Calculated properties

Calculations on O_i near the a-HfO2/a-In3GaZn2O8 interface (1.8 Å into the amorphous In3GaZn2O8 from interface 1, bonded to 1 Hf + 1 In + 1 O at charge +2, bonded to 2 Hf + 1 Zn at charge -2) with HSE06 hybrid DFT (remark: one site in one model; its depth differs with its charge) yield a M_tot (spin) for charge state +2 of 0.00 Bohr magnetons, a nearest-neighbor distance of the O atom, to O, charge state +2 of 1.404 Å and a q_IAO(O), charge state +2 of -0.42 e.
Calculations on Sb adatom on free-standing monolayer GaS with HSE06 hybrid DFT (remark: such sites, shapes and spins missed their lab check) yield a net magnetic moment from spin at q = -1 of 2 Bohr magnetons, a Sb–Ga bond length to the nearest neighbor (q = -1) of 2.63 Å, a height of the Sb atom above the outermost atomic plane (q = -1) of 3.35 Å and a net Bader charge of Sb in the -1 charge state of -0.07 e.
With HSE06 hybrid DFT, we obtain for Cr on Hf's site in free-standing monolayer 1T-HfSe2 (remark: such sites, shapes and spins missed their lab check) a net magnetic moment from spin at q = -1 of 3 Bohr magnetons, a Cr–Se bond length to the nearest neighbor (q = -1) of 2.60 Å and a net Bader charge of Cr in the -1 charge state of 1.28 e.
With HSE06 hybrid DFT, we obtain for a Si dangling bond (backed by three Si, a centre of the Pb family) near the interface of Si(111)/SiO2 interface, model 2 (z = 1.1 Å into Si, with z = 0 at interface 2) (remark: one site in one model) a M_tot (spin) for charge state 0 of 1 Bohr magnetons, a nearest-neighbor distance of the Si atom, to Si, charge state 0 of 2.327 Å, a q_IAO(Si), charge state 0 of -0.01 e and a largest local magnetic moment by Hirshfeld analysis, on Si, charge state 0 of 0.58 Bohr magnetons.